r2SCAN gives InSn [P6₃/mmc] (remark: doubtful) a Fermi-surface average of vF of 11.31 10⁵ m/s.
RPBE predicts that SiGe [Fm-3m] (on the lattice of SiSn) (remark: doubtful) has a Fermi-surface average of vF of 13.04 10⁵ m/s.
r2SCAN predicts that MgAgAs-type ErNiSb (-1.5% biaxial strain in the (001) plane) has a Fermi-surface average of vF of 0.179 10⁵ m/s, a spin polarization ratio near the Fermi energy of -99.07 % and a maximum site-projected spin moment of 2.890 Bohr magnetons.
optB86b-vdW predicts that AgGaSeTe [P4mm] (on the lattice of InGaSeTe) has a Fermi-surface average of vF of 5.665 10⁵ m/s.
LDA gives Se (selenium) [Pmma] (+1.2% biaxial strain in the (100) plane) (remark: doubtful) a Fermi-surface average of vF of 11.97 10⁵ m/s.
PBEsol predicts that CuO₂Pb [P4mm] (at 3 GPa) has a Fermi-surface average of vF of 4.469 10⁵ m/s.
MS2 predicts that AuSn₂ [Fm3̄m] (remark: doubtful) has a Fermi-surface average of vF of 9.918 10⁵ m/s.
MS2 gives CMn₂O [P6̄m2] a Fermi-surface average of vF of 3.869 10⁵ m/s and a maximum site-projected spin moment of 3.126 Bohr magnetons.
r2SCAN predicts that delta′-niobium mononitride (remark: doubtful) has a Fermi-surface average of vF of 4.578 10⁵ m/s.
r2SCAN predicts that L12-ordered Fe₃Pt (remark: doubtful) has a Fermi-surface average of vF of 3.084 10⁵ m/s.
PBEsol gives zinc-blende MnN [F-43m] a Fermi-surface average of vF of 1.427 10⁵ m/s.
WC gives BiSi₃ [Im3̄m] (+2% biaxial strain in the (001) plane, other dimensions held) (remark: doubtful) a Fermi-surface average of vF of 8.830 10⁵ m/s.